Computed values

Formula, Space group, Case, Functional, DOS within ~0.2 eV of E_F [states/eV per atom], Average electron speed at the Fermi level [10⁵ m/s], Spin polarization around the Fermi energy [%], Largest local spin magnetic moment μ_spin [μ_B]
Mn3Mo intermetallic, Immm, "-2.4% biaxial strain in (001), no Poisson relaxation", WC, 1.371, 2.502, 47.10, 1.401